Computed values

compound & case & functional & remark & dissociation energy at 0 K [eV] \\
\hline
gas-phase dissociation GaMe3(NCMe)⁺ → GaMe2(NCMe)⁺ + CH3 & NCMe: acetonitrile & ωB97M-V//ωB97X-D3(BJ) & not checked against measurements & 0.40 \\
gas-phase dissociation InMe(OH)⁻ → InMe⁻ + OH & - & ωB97M-V//ωB97X-D3(BJ) & not checked against measurements & 3.98 \\
dissociation of gas-phase ZrH$_{2}$F⁺ into ZrH$_{2}$⁺ and F & - & ωB97M-V//ωB97X-D3(BJ) & not checked against measurements & 6.29 \\
gas-phase dissociation InH3(NH3)⁻ (in loosely held pieces) → InH2(NH3)⁻ (as loosely held pieces) + H & - & ωB97M-V//ωB97X-D3(BJ) & not checked against measurements & 2.18 \\
Co(CO)(N$_{2}$) + NO⁺ product channel in the gas-phase dissociation of Co(CO)(NO)(N$_{2}$)⁺ & - & ωB97M-V//ωB97X-D3(BJ) & not checked against measurements; the double hybrid and the other functionals disagree; spin-contaminated & 3.77 \\
gas-phase dissociation Mo(NtBu)2(OH)⁺ → Mo(NtBu)(OH) + NtBu⁺ (rearranged) & - & ωB97M-V//ωB97X-D3(BJ) & not checked against measurements & 3.25 \\
formation of separated C$_{2}$F$_{5}$⁻ and CH$_{2}$OH from the weakly bound fragment complex C$_{2}$F$_{5}$CH$_{2}$OH⁻ in the gas phase & parent molecule: 2,2,3,3,3-pentafluoro-1-propanol & ωB97M-V//ωB97X-D3(BJ) & not checked against measurements & 2.23 \\
the gas-phase dissociation SOBr2⁺ → SOBr + Br⁺ & - & ωB97M-V//ωB97X-D3(BJ) & not checked against measurements & 2.98 \\
loss of neutral OH from NiF(OH)⁻ to form NiF⁻ in the gas phase & - & ωB97M-V//ωB97X-D3(BJ) & not checked against measurements; a ground state's spin is unsure; an electronic state is unsure & 4.49 \\
the gas-phase dissociation InCl2(NMe2)⁻ → InCl2 + NMe2⁻ & - & ωB97M-V//ωB97X-D3(BJ) & not checked against measurements & 3.72 \\
the gas-phase dissociation AuMe(C2H4)⁻ → Au(C2H4) + CH3⁻ & - & ωB97M-V//ωB97X-D3(BJ) & not checked against measurements & 3.32 \\
fragmentation pathway [GeCl(OH)]⁺ → Ge(OH) + [Cl]⁺ (gas phase) & - & ωB97M-V//ωB97X-D3(BJ) & not checked against measurements & 7.29 \\
gas-phase dissociation HfCl3(OAc)⁺ → HfCl3 + OAc⁺ (rearranged) & - & ωB97M-V//ωB97X-D3(BJ) & not checked against measurements & 3.03 \\
the gas-phase dissociation MoCl(CO)4⁺ → MoCl(CO)3 + CO⁺ & - & ωB97M-V//ωB97X-D3(BJ) & not checked against measurements; a ground state's spin is unsure & 7.23 \\
dissociation of gas-phase MoOCl(NH$_{2}$)⁺ into MoCl(NH$_{2}$)⁺ and O & - & ωB97M-V//ωB97X-D3(BJ) & not checked against measurements & 5.93 \\
Cl atom loss from gas-phase CuCl(NH$_{3}$)⁻ to give Cu(NH$_{3}$)⁻ & - & ωB97M-V//ωB97X-D3(BJ) & not checked against measurements & 4.97 \\
the gas-phase dissociation ZnCl(OPh)⁻ → ZnCl + OPh⁻ & - & ωB97M-V//ωB97X-D3(BJ) & not checked against measurements & 1.86 \\
gas-phase dissociation SiCl3(dmp)⁺ → SiCl3⁺ + dmp & dmp: 3-dimethylaminopropyl & ωB97M-V//ωB97X-D3(BJ) & not checked against measurements & 4.05 \\
H atom loss from gas-phase PH(SiH$_{3}$)⁻ to give P(SiH$_{3}$)⁻ & - & ωB97M-V//ωB97X-D3(BJ) & not checked against measurements & 3.47 \\
dissociation of TeF⁻ into Te⁻ and F in the gas phase & - & ωB97M-V//ωB97X-D3(BJ) & not checked against measurements & 3.71 \\
gas-phase dissociation NbO(OMe)3⁻ → Nb(OMe)3⁻ + O & - & ωB97M-V//ωB97X-D3(BJ) & not checked against measurements & 7.57 \\
fragmentation pathway [TeBr$_{2}$]⁺ → TeBr + [Br]⁺ (gas phase) & - & ωB97M-V//ωB97X-D3(BJ) & not checked against measurements & 5.06 \\
the gas-phase dissociation ClCO⁻ (in loosely held pieces) → CO + Cl⁻ & - & ωB97M-V//ωB97X-D3(BJ) & not checked against measurements & 0.15 \\
dissociation of gas-phase TeO(OH)⁺ into Te(OH)⁺ and O & - & ωB97M-V//ωB97X-D3(BJ) & not checked against measurements & 3.52 \\
Cl⁻ formation from gas-phase Ti(GeH$_{3}$)Cl$_{3}$⁻ by neutral loss of Ti(GeH$_{3}$)Cl$_{2}$ & - & ωB97M-V//ωB97X-D3(BJ) & not checked against measurements & 3.42 \\
Cl atom loss from gas-phase TeCl(NH$_{2}$)⁻ to give Te(NH$_{2}$)⁻ & - & ωB97M-V//ωB97X-D3(BJ) & not checked against measurements & 2.70 \\
O⁻ formation from gas-phase SO$_{2}$Cl⁻ by neutral loss of SOCl & - & ωB97M-V//ωB97X-D3(BJ) & not checked against measurements & 6.28 \\
gas-phase dissociation Ti(vinyl)Cl3⁺ (rearranged) → Ti(vinyl)Cl2⁺ + Cl & - & ωB97M-V//ωB97X-D3(BJ) & not checked against measurements; unsure, as CCSD(T) disagrees & 3.05 \\
the gas-phase dissociation GeH2⁺ (in loosely held pieces) → GeH⁺ + H & - & ωB97M-V//ωB97X-D3(BJ) & not checked against measurements & 1.84 \\
CuCl + PH$_{3}$⁺ product channel in the gas-phase dissociation of CuCl(PH$_{3}$)⁺ & - & ωB97M-V//ωB97X-D3(BJ) & not checked against measurements; the double hybrid and the other functionals disagree & 2.24 \\
the gas-phase dissociation ZrH3⁺ → ZrH2 + H⁺ & - & ωB97M-V//ωB97X-D3(BJ) & not checked against measurements & 9.17 \\
gas-phase dissociation Zn(OH)(dmap)⁻ → Zn(OH) + dmap⁻ & dmap: 1-dimethylamino-2-propoxo & ωB97M-V//ωB97X-D3(BJ) & not checked against measurements; the ion is at best metastable; a dipole-bound anion wouldn't show in this basis & 2.26 \\